First-principles data

At the r²SCAN level, Nb3W6TaMo2 (space group Immm) shows a mean atomic volume of 16.4 Å³ per atom. According to TM, a (001) film of Al5Se8 (about 10 Å thick, with Te for the outermost Se) (remark: doubtful) has a density of electronic states g(E) within roughly 0.2 eV on either side of the Fermi level of 0.246 states/eV per atom. At the HSEsol+SOC level, the (100) surface plane of PdNbTa (space group P4/nmm, No. 129) (6.5 Å slab) shows an electron work function of 3.93 eV. At the rSCAN level, ordered Mg0.5Hg0.5S (space group Pmc21, No. 26) (remark: doubtful: it includes the strain energy of another functional's geometry) shows a formation energy from the elements of -0.93 eV/atom. At the GAM level, the (0001) surface plane of Mo2VTi2 (space group R-3m, No. 166) (13.5 Å slab) shows an electron work function of 3.35 eV. At the N12 level, an Ag substitutional on Au (5-fold site) in AlZn4Au3Sr2 (space group C222, No. 21) (site fraction 1/9) shows a density of electronic states g(E) within roughly 0.4 eV on either side of the Fermi level of 0.435 states/eV per atom. At the HSE06 level, an I substitutional on Se (next to 1 As and 1 Se) in As2Se5 (diarsenic pentaselenide) (space group Fdd2, No. 43) (site fraction 1/20) (remark: doubtful: it includes the strain energy of another functional's geometry) shows a substitution energy E_sub of 0.96 eV. At the HSE06+D3 level, ordered Hf0.6Zr0.4S0.8Se1.2 (space group Cm, No. 8) shows a mean atomic volume of 24.7 Å³ per atom. At the PET-OMAD-S (machine-learned potential) level, the (10-10) surface plane of Al5Ag (space group P-3m1, No. 164) (5.0 Å slab) shows a surface energy of 0.93 J/m². According to r²SCAN, NiFe (space group P63/mmc) has a density of electronic states g(E) within roughly 0.4 eV on either side of the Fermi level of 0.915 states/eV per atom, a spin polarization near the Fermi level of -67.44 % and a maximum local spin moment of 2.877 μ_B. In experiments on Fe0.5Ni0.5 (alloy, Fm-3m), the ordered moment is 2.6 μB (for Fe, neutron diffraction and magnetometry). According to SCAN+rVV10, the (100) surface plane of NiCaGe (space group P4/nmm, No. 129) (10.3 Å slab) (remark: doubtful: it includes the strain energy of another functional's geometry) has a surface energy of 1.13 J/m². At the optB88-vdW level, a neutral B interstitial defect in Au4Mg4Ba3 (space group Immm, No. 71) (33-atom supercell) shows a density of electronic states g(E) within roughly 0.4 eV on either side of the Fermi level of 0.538 states/eV per atom.